Computed values

[hybrid DFT (HSE06)] monoclinic FePS (space group No. 14), (0 1 0) surface plane, PS termination above 2 Fe, from the bulk band edges: electron affinity χ = 4.65 eV
[DFT (r2SCAN)] monoclinic Ba4MgC4N8F2 (space group No. 14), (0 0 1) surface plane, N (out of BaN2) termination above C, BaN and MgF2, from the bulk band edges: electron affinity χ = 0.84 eV
[DFT (r2SCAN)] orthorhombic InCa3N3 (space group No. 63), (1 1 1) surface plane, Ca termination above CaN, from the bulk band edges: electron affinity χ = 2.35 eV
[DFT (r2SCAN)] triclinic barium oxalate (space group No. 2), (-1 1 2) surface plane, 2 O (out of BaO2) termination above Ba (out of BaO2) and O, from the bulk band edges: electron affinity χ = 3.31 eV